Formula & Space group & System & Method & Remark & Result & measured \\
\hline
TaVIr$_6$Al$_4$ & I4/mmm, tetragonal & - & SevenNet-0 (machine-learned potential) & - & mean atomic volume 14.2 Å³ per atom & - \\
Pd$_3$In & Pm$\bar{3}$m, cubic & +2% uniaxial strain along [001] & optB88-vdW & - & N(E) within ~0.2 eV of E$_F$ 0.841 states/eV per atom; avg. Fermi velocity v$_F$ 3.430 10⁵ m/s; energy difference ΔE with respect to the unstrained lattice 0.868 meV atom⁻¹; σ (uniaxial, tension positive) 1.008 GPa & - \\
BiGaO$_3$ & Pmc2$_1$, orthorhombic & - & AFQMC & - & E$_{coh}$ per atom 4.412 eV per atom & - \\
KInSe & Cmcm & - & GGA-PBEsol & - & mean atomic volume 27.8 Å³ per atom & - \\
Ru$_4$NiAu & P4/mmm, tetragonal & - & GAM & - & mean atomic volume 14.1 Å³ per atom & - \\
Ni$_2$Cu$_2$Al & I4/mmm, tetragonal & -2% biaxial strain in the (001) plane & HSE & doubtful: it relaxed to a cell whose proportions differ from the given one's by over 8% & N(E) within ~0.2 eV of E$_F$ 0.208 states/eV per atom; energy difference ΔE with respect to the unstrained lattice 3.434 meV atom⁻¹; half-trace of the in-plane stress tensor (compression negative) -2.466 GPa & - \\
RuIr$_3$ & Cmmm, orthorhombic & - & r²SCAN & - & N(E) within ~0.2 eV of E$_F$ 0.860 states/eV per atom; avg. Fermi velocity v$_F$ 6.801 10⁵ m/s; direction-averaged Drude plasma frequency 9.917 eV; product of resistivity and electron mean free path, averaged over directions 4.035 10⁻¹⁶ Ω m²; relative energy vs. the I4/mmm polymorph 6.40 meV atom⁻¹ & - \\
Co$_3$CuAl$_2$ & P4mm, tetragonal & +3% biaxial strain in the (001) plane, other dimensions held & r²SCAN & - & net spin moment 0.71 Bohr magnetons per atom & - \\
HfIrCo$_4$ & F$\bar{4}$3m, cubic & - & vdW-DF-cx & - & N(E) within ~0.2 eV of E$_F$ 1.323 states/eV per atom; spin polarization ratio near the Fermi energy -65.66 %; largest on-site spin moment 1.403 μB & - \\
ordered Cs$_3$AuI$_{1.5}$Br$_{0.5}$ & C2, monoclinic & - & r²SCAN & - & maximum zone-centre phonon frequency ω$_{max}$ of the modelled cell 78.42 cm-1; mixing energy relative to Cs$_3$AuI$_2$ and Cs$_3$AuBr$_2$ in the Immm structure 2.366 meV atom⁻¹ & - \\
Cu$_2$CrS$_4$ & P$\bar{4}$2m, tetragonal & - & rVV10 & - & mean atomic volume 20.5 Å³ per atom & - \\
Sr$_2$AuP & R$\bar{3}$m, rhombohedral & - & GGA-PBEsol & - & elastic modulus C$_{13}$ 28.19 GPa; elastic modulus C$_{33}$ 35.54 GPa; elastic modulus C$_{44}$ 27.28 GPa; Poisson's ratio (Voigt–Reuss–Hill average) 0.272; polycrystalline P-wave velocity 3.286 km s⁻¹; shear sound speed (polycrystalline) 1.840 km s⁻¹ & - \\
RbTlPdF$_3$Br & Pm, monoclinic & +1% biaxial strain in the (001) plane & HSE & - & calculated electronic band gap 2.97 eV & - \\
ScGaAl$_2$O$_6$ & R3m, rhombohedral & - & N12 & - & electron effective mass m* 0.49 m0 & - \\
L12 FePd3 & Pm-3m & +4.5% biaxial strain in the (110) plane & GGA-PBEsol & - & mean atomic volume 14.9 Å³ per atom & - \\
Fe2P-type Pd$_2$Ge & - & -2% biaxial strain in the (0001) plane & MS-B86bl & - & mean atomic volume 14.7 Å³ per atom & - \\
BeCd4STe4 & Imm2 & - & GGA-PBEsol & doubtful: the cell and its end members may not have kept one structure & mixing energy relative to Be$_5$STe$_4$ and Cd$_5$STe$_4$ in the Imm2 structure 53.92 meV atom⁻¹ & - \\
Ba2CaO3 & Immm & - & HSE & - & calculated lowest direct bandgap 3.495 eV & - \\
ordered CdS$_{0.75}$Se$_{0.125}$Te$_{0.125}$ & R3m, rhombohedral & - & PET-OMAD-S (machine-learned potential) & - & elastic modulus C$_{44}$ 14.32 GPa; Poisson's ratio (Voigt–Reuss–Hill average) 0.368; polycrystalline P-wave velocity 3.877 km s⁻¹; shear sound speed (polycrystalline) 1.772 km s⁻¹; elastic Debye temperature θ$_D$ 200.2 K & - \\
gamma-magnesium orthogermanate & - & +3.6% uniaxial strain along [001], other dimensions held & DFT-LDA & - & calculated electronic band gap 3.02 eV & Mg2GeO4 (spinel, Fd-3m): optical gap = 5.1 eV (film, spectroscopic ellipsometry) \\
Sn$_4$BN$_3$ & Pm$\bar{3}$m, cubic & - & r²SCAN+SOC & - & mean atomic volume 13.9 Å³ per atom & - \\
Sc$_2$CuZn$_3$ & R$\bar{3}$m, rhombohedral & - & rSCAN & doubtful: it includes the strain energy of another functional's geometry & formation energy per atom -0.37 eV per atom & - \\
Zr$_2$RuIn & P4/mmm, tetragonal & at 8 GPa & r²SCAN & without LO-TO splitting & highest Γ-point phonon frequency 223 cm-1 & - \\
SrPbAlNbO6 & F-43m & - & r²SCAN & - & mean atomic volume 11.9 Å³ per atom & - \\